[GGA-PBEsol] Ga7P4Sb3 [R3, rhombohedral]: hole mass (harmonic mean over directions) = 0.096 m_e
[GGA-PBEsol] TiVSi4 [Amm2, orthorhombic]: volume = 13.4 Å³/atom